At the rev-vdW-DF2//r²SCAN+rVV10 level, the reaction N-H* + SiHCl3 → N-SiHCl2* + HCl (first ligand exchange) on β-Si₃N₄ (0001) surface with NH₂ and NH densities of 6.0 and 6.0 nm⁻², respectively (periodic surface cell, 1.50 nm²) (remark: r2SCAN+rVV10 missed its lab check on barriers; a lower path may exist) shows a relative energy of the transition state (zero = separated reactants) of -0.20 eV and a reverse barrier height with respect to the products in their adsorbed state of 0.46 eV.